Computed values

Formula & Space group & System & Method & Remark & Result \\
\hline
Ta$_{7}$Ru$_{6}$B$_{8}$ & P6/m, hexagonal & point defect C$_{B}$ (6-fold site), 1/16 substitution & HISS & - & N(E) within ~0.4 eV of E$_{F}$ 0.270 states/eV per atom \\
CsGeBrI$_{2}$ & P1, triclinic & point defect Br$_{i}^{0}$, 30-atom supercell, referenced to the pure elements & r²SCAN & doubtful & E$_{form}$ 0.0 eV \\
Ge$_{4}$Si$_{9}$C & Cm, monoclinic & - & r²SCAN+rVV10+SOC & doubtful: it includes the strain energy of another functional's geometry & formation enthalpy 0.1 eV/atom \\
Zr$_{2}$TiPd$_{2}$Ni$_{2}$As$_{4}$ & P1, triclinic & point defect As$_{Ni}^{0}$ (site 1 of 2), supercell of 33 atoms & r²SCAN & - & average outward displacement of the defect's nearest neighbors 0.154 Å; maximum host-atom displacement 0.586 Å \\
In3P2As & C2 & (100) surface, 12.6 Å film & HSEsol & - & computed electronic band gap 1.6 eV \\
tetragonal Cs2PdI2Br4 & I4/mmm & Se atom occupying a Br lattice site, 1/16 substitution & r²SCAN+rVV10 & doubtful & substitutional energy 1.7 eV \\
PdBiSe & P213 & Ni substituting for Pd, 1 in 8 & r²SCAN & - & lattice constant a 6.464 Å; avg. dopant–NN distance (6 neighbors) 2.591 Å; ΔV/V (per-atom volumes) -1.527 % \\
Ta$_{5}$W$_{3}$ & Im$\bar{3}$m, cubic & - & rev-vdW-DF2 & - & N(E) within ~0.4 eV of E$_{F}$ 0.938 states/eV per atom \\
Mn$_{2}$Fe$_{4}$Ga$_{2}$C & P4/mmm, tetragonal & - & r²SCAN+rVV10 & - & N(E) within ~0.4 eV of E$_{F}$ 0.564 states/eV per atom; spin polarization around the Fermi energy -29.04 %; largest local spin magnetic moment μ$_{spin}$ 3.021 μB \\
TiMo(010) surface & Pmmn, orthorhombic & film thickness 4.4 Å & HSE & doubtful: it includes the strain energy of another functional's geometry & surface energy per unit area 2.5 J m-2 \\
MgLaRh$_{4}$ & F$\bar{4}$3m, cubic & point defect V$_{La}^{0}$, 24-atom supercell, referenced to the pure elements & SCAN+rVV10 & doubtful: it includes the strain energy of another functional's geometry & E$_{form}$ 4.1 eV \\
ordered In$_{0.75}$Al$_{0.25}$As & Cm, monoclinic & point defect Ti$_{Al}$ (site 2 of 2), 1/6 substitution & HSE & - & computed largest energy gap near the Fermi level 0.834 eV; computed HOMO-LUMO energy gap ΔE$_{HL}$ 0.834 eV; total spin magnetic moment of the cell 1 μB; largest local spin magnetic moment μ$_{spin}$ 0.912 μB \\